Simulation summary

Task: estimate the r²SCAN molecular dynamics result for the P recoil in gallium phosphide (space group F-43m, No. 216) (14.3 eV transferred to an atom coordinated to 4 Ga, single event, 144 atoms per cell, 0 K, initial momentum along [0.75 0.4 1], 54° off the direction to a bonded atom, P lying 3.6 Å downrange at a lateral offset of 1.3 Å).
Answer: distance between the recoiling atom and its original site 40.03 fs into the recoil 2.86 angstrom, distance between the recoiling atom and its original site 59.93 fs into the recoil 3.61 angstrom, distance between the recoiling atom and its original site 89.48 fs into the recoil 4.32 angstrom, distance between the recoiling atom and its original site 130.52 fs into the recoil 4.48 angstrom, distance between the recoiling atom and its original site 196.71 fs into the recoil 4.21 angstrom and distance between the recoiling atom and its original site 290.14 fs into the recoil 3.98 angstrom